* first transition state in the aqueous cleavage of the Si-H bond of SiH(GeH3)2-H (a cluster model of SiGe) by HF, 3 further explicit waters, etchant at 1 mol/L, associative path; at this point: Si-F forms and 2 H transfers: B3LYP-D4/C-PCM length of the Si–H bond to the leaving group 1.488 Å, magnitude of the unstable-mode frequency 434 cm⁻¹, length of the forming Si–F bond 1.919 Å, ∠(forming bond, bond to LG) 86 deg